Simulation summary

At the r2SCAN meta-GGA level, the (110) surface of W5Ir4Ni in P4/mmm (7.7 Å film) shows an E<sub>surf</sub> of 3.5 J/m2.
At the r²SCAN+SOC level, the (10-10) surface of Ti2InN in P63/mmc (13.2 Å film) (remark: doubtful: it includes the strain energy of another functional's geometry) shows an E<sub>surf</sub> of 2.3 J/m2.
According to GAM, the (101) surface of Nb<sub>8</sub>Ru in I4/mmm (9.2 Å slab) (remark: doubtful: it includes the strain energy of another functional's geometry) has an E<sub>surf</sub> of 3.1 J/m2.
At the DFT-LDA level, the (11-20) surface of Hg2ZnTe3 in P3m1 (9.0 Å film) (remark: doubtful: it includes the strain energy of another functional's geometry) shows an E<sub>surf</sub> of 0.3 J/m2.